Computed values

1. a free-standing (010) film of 2 cation layers cut from polar orthorhombic (Pca21) ZrO2, polar axis c, in-plane lattice relaxed, with areas as cut, bare: PBEsol on r2SCAN+rVV10 geometries (remark: not checked against measurements) energy of the parent bulk crystal relative to the bulk monoclinic (P21/c) phase 52.3 meV per cation
2. slab model of the tetragonal HfO2 (110) surface (P42/nmc, free-standing, 8 cation layers), indices based on a 3.6 × 3.6 × 5.2 Å unit cell, F substituted for 2 O per 26 Å² on each face, 2 F per O removed: r2SCAN+rVV10 (remark: not checked against measurements) energy of the parent bulk crystal relative to the bulk monoclinic (P21/c) phase 127.8 meV per cation
3. substrate-free Hf0.5Zr0.5O2 film with a thickness of 6 cation layers, cut parallel to the (001) plane of the polar Pca21 crystal, polar axis ∥ c, alternating Hf/Zr planes, relaxed in-plane cell, as-cut areas, clean, +/− faces from as-cut P: one-shot HSE06 on r2SCAN+rVV10 orbitals and geometries (remark: not checked against measurements) energy of the parent bulk crystal relative to the bulk monoclinic (P21/c) phase 66.7 meV per cation